Simulation summary

When hexagonal ScRuP (P-62m, #189) is calculated with r2SCAN, the density of states within about 0.2 eV of the Fermi level is 0.298 states/eV per atom.

When monoclinic TaPtAs2Cl2 (Pm, #6) is calculated with LDA, the formation energy is -0.58 eV per atom.